Calculated properties

crystal & symmetry & functional & result \\
\hline
Sr2PdZn3Ga4 & P-4m2, No. 115 & r2SCAN & magnitude of the Pd quadrupole coupling constant 57.3 MHz; maximum palladium nuclear quadrupole resonance (NQR) frequency 17.2 MHz \\
Na2TbAcSe4 & P2/m, No. 10 & r2SCAN+rVV10 shifted to the HSE06 gap & zero-frequency electronic refractive index 2.33; optical dielectric constant 5.42; real refractive index (589 nm) 2.48; optical birefringence (λ → ∞) 0.120; birefringence Δn at 589 nm 0.157; Abbe number 11 \\